Calculated properties

Crystal & Symmetry & System & experimental value & Functional & Calculated bandgap [eV] \\
\hline
Nb3Cr & P63/mmc & - & - & r2SCAN-L & 0.00 \\
hexagonal Ta$_2$N & #162 & +2.4% uniaxial strain along [1-100], other dimensions held & unstrained Ta2N (hexagonal, P63/mmc): band gap = 0 eV (metallic, no gap) & HSE12 & 0.00 \\